DFT results

With DD-PBE0 on HSE06 geometries, we obtain for Ga on Si's site next to Mg on Si's site in 4H-SiC (space group P63mc) (4H polytype, charge -1, spin 1, on the hexagonal site of Si and the quasi-cubic site of Si, about C1 symmetry) (remark: such values missed their lab check; the ground state is unsure; not corrected for spin contamination; D's sign means little) a ZFS parameter D (spin-spin only) of -1506 MHz and a spin-spin ZFS parameter abs(E_SS) of 461 MHz.

Calculations on an O(N)-V(B) pair in c-boron nitride (net charge 0, S = 1 spin state, roughly trigonal (C_3v)) with r2SCAN on HSE06 geometries (remark: such values missed their lab check; not corrected for spin contamination) yield a ZFS parameter D (spin-spin only) of 3946 MHz and a spin-spin ZFS parameter abs(E_SS) of 0.00 MHz.

With DD-PBE0 on HSE06 geometries, we obtain for Mg on C's site next to O on C's site in C (space group Fd-3m) (charge +2, spin 1, about C3v symmetry) (remark: such values missed their lab check; not corrected for spin contamination) a ZFS parameter D (spin-spin only) of 2164 MHz and a spin-spin ZFS parameter abs(E_SS) of 0.00 MHz.

With DFT-HSE06, we obtain for a C(O)-Y(Al) pair in alpha-aluminium oxide (space group R-3c, No. 167) (0 charge state, S = 1, near-C1 symmetry) (remark: such values missed their lab check; not corrected for spin contamination; values under 150 MHz may be the supercell's) a ZFS parameter D (spin-spin only) of 21410 MHz and a spin-spin ZFS parameter abs(E_SS) of 111 MHz.

Calculations on C on N's site next to C on N's site in Si2N2O (space group Cmc21) (charge 0, spin 1, about C1 symmetry) with DD-PBE0 on HSE06 geometries (remark: such values missed their lab check; not corrected for spin contamination) yield a ZFS parameter D (spin-spin only) of 2818 MHz and a spin-spin ZFS parameter abs(E_SS) of 632 MHz.